DFT results

With HSE06-D3//r2SCAN+rVV10, we obtain for HfF4 on partially silylated alpha-cristobalite SiO2(101) with 2.4 OSiMe3 and 2.4 OH per nm² (intact molecule, surface coverage 0.61 nm^-2) (remark: not checked against measurements; distant slab atoms move, so it may depend on the cell's size; one of several forms of this termination) an adsorption energy (negative if bound) of -1.16 eV.

Calculations on NH3 adsorbed on Si0.5Ge0.5(100)-(2×1), with one H on each dimer atom (coverage 0.82 per nm², intact) with RPA+rSE@PBEsol//r2SCAN+rVV10 (remark: not checked against measurements; one random arrangement of the alloy) yield an adsorption energy (negative if bound) of -0.29 eV.

Calculations on MeSO3H adsorbed on Ru(0001), with a quarter layer of O in hcp hollows (2×2) (coverage 0.99 per nm², intact) with rev-vdW-DF2 (remark: not checked against measurements; at best metastable, as a reacted form is lower in r2SCAN+rVV10) yield an adsorption energy (negative if bound) of -1.18 eV.

Calculations on Al(NMe2)3 adsorbed on hydroxylated α-Al2O3(0001), with 15.3 bridging OH per nm² (intact molecule, surface coverage 0.73 nm^-2) with ωB97M-V//r2SCAN+rVV10 (remark: not checked against measurements; counts from the monomer, though the vapour can be largely dimers) yield an adsorption energy (negative if bound) of -1.87 eV.

With rev-vdW-DF2, we obtain for SiFI3 adsorbed on the (110) facet of Mo3Si with Si as the terminating layer (remark: this method missed its lab check; some starts fell apart, so it may be short-lived) an adsorption energy E_ads (negative = bound) of -2.36 eV and an E_form using HF, SiH4, HI and H2 gases as references of -5.53 eV.

Calculations on atomic H adsorbed on a free monolayer of h-BN (coverage of 0.74 nm⁻²) with HSE06-D3//r2SCAN+rVV10 (remark: not checked against measurements) yield an adsorption energy (negative if bound) of -0.03 eV and an adsorption energy with respect to 1/2 H2(g) of 2.24 eV.

With rev-vdW-DF2, we obtain for C2H2 adsorbed on Si-terminated tetragonal MoSi2(112) precovered with 7.3 Si per nm² (1.24 nm² cell) (remark: this method missed its lab check on clean surfaces; the surface itself rearranges; the layer rearranges into a lower form than its reference; the search may have missed a lower arrangement of the layer) an adsorption energy E_ads (negative = bound) of -2.50 eV and a shift in adsorption energy vs. the clean surface (positive if weaker) of -0.18 eV.

Calculations on In(acac)3 adsorbed on hydroxylated β-Ga2O3(010), with 5.8 terminal OH and 5.8 bridging OH per nm² (intact molecule, surface coverage 0.49 nm^-2) with r2SCAN+rVV10 (remark: not checked against measurements; partly dissociated, with a bond stretched by over 18%) yield an adsorption energy (negative if bound) of -1.81 eV.

With r2SCAN+rVV10, we obtain for TaCl5 adsorbed on hydroxylated monoclinic ZrO2(-111), with 4.5 bridging OH per nm² (coverage 0.75 per nm², intact) (remark: not checked against measurements; a bond of the surface opens) an adsorption energy (negative if bound) of -2.95 eV.

Calculations on the CH3CH2CH2CH3 adsorbate on Ni(111) with optB88-vdW//rev-vdW-DF2 (remark: the same calculation in rev-vdW-DF2 missed its lab check) yield an adsorption energy E_ads (negative = bound) of -0.57 eV and an E_f (vs. CH4(g), H2(g)) of 1.39 eV.

With optB88-vdW//rev-vdW-DF2, we obtain for SiH3Cl adsorbed on Ni-terminated δ-Ni2Si(100) (axes b < a < c) (remark: the same calculation in rev-vdW-DF2 missed its lab check) an adsorption energy E_ads (negative = bound) of -1.70 eV and a formation energy (gas-phase references: SiH4, HCl, H2) of -2.49 eV.

With r2SCAN+rVV10//rev-vdW-DF2, we obtain for the BCl3 adsorbate on Cu(111) (remark: the same calculation in rev-vdW-DF2 missed its lab check) an adsorption energy E_ads (negative = bound) of -0.80 eV and a formation energy (gas-phase references: HCl, BH3, H2) of -3.22 eV.